r2SCAN+rVV10 gives CeThO4 (P4/mmm) a net magnetic moment of 0.00 μB/atom.